r²SCAN-L gives Nb₂B₃ in Imm2 (in the unit cell of W₂B₃) a DOS within ~0.2 eV of EF of 0.433 states/eV per atom.
vdW-DF-cx gives rutile-type iridium(IV) oxide a DOS within ~0.2 eV of EF of 0.482 states/eV per atom.
optB86b-vdW predicts that Si₃C in C2/m (+1.5% (001) biaxial strain, out-of-plane dimension fixed) has a DOS within ~0.2 eV of EF of 0.258 states/eV per atom.
optB88-vdW gives Cu₄ZnGe₂ in P4/mmm a DOS within ~0.2 eV of EF of 0.254 states/eV per atom.
BEEF-vdW predicts that Sn₄PbSi₃ in R3m (in the unit cell of Sn₄GeSi₃) has a DOS within ~0.2 eV of EF of 0.160 states/eV per atom.
DFT-PBEsol gives ZrCr2SiC4 in P3m1 (on the lattice of TiCr2SiC4) (remark: doubtful: the average over energy may be far from the value at the Fermi level itself, and can even change the other way) a DOS within ~0.2 eV of EF of 0.497 states/eV per atom.
r²SCAN+SOC gives AgAu5Sn2 in I4/mmm a DOS within ~0.2 eV of EF of 0.340 states/eV per atom.
SOGGA gives SrLaSi2 in Pmc21 a DOS within ~0.2 eV of EF of 0.787 states/eV per atom.
DFT (LDA) gives W₃Te in Pm-3n a DOS within ~0.2 eV of EF of 0.653 states/eV per atom, an arithmetic mean of the Voigt and Reuss shear moduli of 77.01 GPa, a Hill-averaged Young's modulus of 210.2 GPa, a c11 of 410.1 GPa, a c12 of 182.6 GPa and a c44 of 59.04 GPa.
DFT-PBEsol gives Zr₂Co₂NiIr in C2/m a DOS within ~0.2 eV of EF of 1.199 states/eV per atom, an arithmetic mean of the Voigt and Reuss shear moduli of 102.2 GPa, a Hill-averaged Young's modulus of 265.3 GPa, a Poisson's ratio (Hill) of 0.298, a longitudinal acoustic velocity (polycrystalline average) of 5.728 km s⁻¹ and a S-wave velocity of the polycrystalline material of 3.070 km s⁻¹.
r²SCAN+D3(BJ) gives Ba₂SrZn in P4/mmm a DOS within ~0.2 eV of EF of 1.139 states/eV per atom and a ⟨vF⟩ of 3.073 10⁵ m/s.
DFT-r2SCAN predicts that Ti2MoCu in Fm-3m has a DOS within ~0.2 eV of EF of 0.759 states/eV per atom, a ⟨vF⟩ of 3.756 10⁵ m/s, an arithmetic mean of the Voigt and Reuss shear moduli of 65.57 GPa, a Hill-averaged Young's modulus of 173.7 GPa, a c11 of 239.0 GPa and a c12 of 128.2 GPa.
SCAN predicts that Zn₄S₂SeTe in P4mm has a DOS within ~0.2 eV of EF of 0.105 states/eV per atom.
DFT-PBEsol gives CoMoN₂ in P6₃/mmc (in the unit cell of CdMoN₂) a DOS within ~0.2 eV of EF of 0.740 states/eV per atom, a spin polarization near EF of -86.06 % and a maximum local spin moment of 2.418 Bohr magnetons.
DFT-PBEsol gives YAu₂Ge₂ in I4/mmm a DOS within ~0.2 eV of EF of 0.255 states/eV per atom.
MN15-L predicts that Ca3MgO in Pm-3m (on the lattice of Ba3MgO) has a DOS within ~0.2 eV of EF of 0.524 states/eV per atom.